Simulation summary

We ran DFT (PBEsol) on ordered In0.2Ga0.8As in #119 (in the unit cell of InGa4P5) (remark: doubtful) and found that its mean electronic relative permittivity is 12.34 and its long-wavelength refractive index (mean over directions) is 3.512.
When Ba2Hg in #139 is calculated with rev-vdW-DF2 (remark: without LO-TO splitting), the top optical phonon is 87 cm⁻¹.
We ran DFT (PBEsol) on Zr3Si5 in P-62m and found that its bulk modulus is 133 GPa.
We ran r2SCAN meta-GGA on AgAlSe2 in #156 and found that its lowest optical phonon at the zone centre (negative if imaginary) is 42.07 cm⁻¹, its mean electronic relative permittivity is 8.164 and its long-wavelength refractive index (mean over directions) is 2.857. As measured, AgAlSe2 (chalcopyrite, I-42d) has a refractive index of 2.47.
When BiAsO4 in #60 is calculated with DFT (PBEsol), the mean electron mass is 0.69 electron masses.
When Ag2HgSnSe2Te2 in #42 is calculated with DFT (PBEsol), the density of states within about 0.2 eV of the Fermi level is 0.115 states/eV per atom, the shear modulus (Hill average) is 13.09 GPa, the Young's modulus (Hill average) is 36.04 GPa, the Poisson's ratio (Hill average) is 0.376, the longitudinal speed of sound in a polycrystal is 3.172 km/s and the transverse speed of sound in a polycrystal is 1.414 km/s.
When BiTlF6 in R-3 is calculated with HSE06 hybrid DFT, the calculated smallest direct gap is 4.364 eV.
We ran DFT (PBEsol) on BaTaRuAs2 in #119 and found that its energy of formation is -0.66 eV per atom.
We ran TM on W3VSe4Te4 in #25 (remark: doubtful: it includes the strain energy of another functional's geometry) and found that its energy of formation is -0.40 eV per atom.
When Y2CuGa in #225 is calculated with r2SCAN meta-GGA (remark: doubtful: two programs disagree under PBEsol), the electron-phonon coupling constant λ is 0.554.
When Sr2RuInO6 in Fm-3m is calculated with HSE06 hybrid DFT (remark: not the ground state), the net moment is 0.30 μB per atom.
We ran DFT-LDA on VSn2Se4Te2 in #12 (remark: not the ground state) and found that its net moment is 0.06 μB per atom.
When Ti8CuRuRh2 in I4/mmm is calculated with r2SCAN+SOC, the energy of formation is -0.50 eV per atom.
When W8Hg in #139 (ε_[001] = +2.4%, uniaxial) is calculated with HSE06 hybrid DFT, the volume is 16.4 Å³ per atom.
When NaICl2 in #15 is calculated with DFT (PBEsol), the shear modulus (Hill average) is 5.72 GPa, the Young's modulus (Hill average) is 14.91 GPa, the highest zone-centre vibration of the computed cell is 263.0 cm⁻¹, the Poisson's ratio (Hill average) is 0.303, the longitudinal speed of sound in a polycrystal is 2.572 km/s and the transverse speed of sound in a polycrystal is 1.368 km/s.
When Ti2TaAl5 in #47 is calculated with MS-B86bl, the energy of formation is -0.37 eV per atom.
We ran r2SCAN meta-GGA on BeZn4S3Te2 in #160 ((10-10) in-plane biaxial strain of +2%) and found that its energy relative to the unstrained cell is 6.401 meV/atom and its mean in-plane stress, positive in tension is 2.290 GPa.
We ran DFT-LDA on Mn2SnTe4 in Cmmm (remark: not the ground state) and found that its density of states within about 0.2 eV of the Fermi level is 0.389 states/eV per atom, its shear modulus (Hill average) is 27.45 GPa, its Young's modulus (Hill average) is 69.46 GPa, its largest spin moment on one atom is 4.253 μB, its Poisson's ratio (Hill average) is 0.265 and its longitudinal speed of sound in a polycrystal is 3.538 km/s.
We ran SOGGA11 on V4Au in #87 and found that its density of states within about 0.2 eV of the Fermi level is 1.233 states/eV per atom.
When ordered Ga0.5Al0.5P in #166 ((0001) in-plane biaxial strain of +1%) is calculated with GFN1-xTB (tight binding), the volume is 23.4 Å³ per atom.
When TeO2 in #5 ((100) in-plane biaxial strain of +3%) is calculated with HSE06+BSE, the refractive index at 589 nm with excitons is 2.393. When unstrained TeO2 (phase not stated) is measured, the refractive index is 2.26 (single crystal, at 630 nm, anomalous Bragg diffraction geometry).
We ran HSE12s on Ru2Mo3N5 in #187 and found that its density of states within about 0.2 eV of the Fermi level is 0.542 states/eV per atom.
We ran SCAN on B2Al2NAsP2 in #5 (remark: doubtful: it includes the strain energy of another functional's geometry) and found that its energy of mixing from B2Al2NP3 and B2Al2NAs3 in the C2 structure is -17.93 meV/atom.
We ran rMS-RPBEl on Ni2B in #194 (in the unit cell of Pt2B) and found that its density of states within about 0.2 eV of the Fermi level is 0.735 states/eV per atom.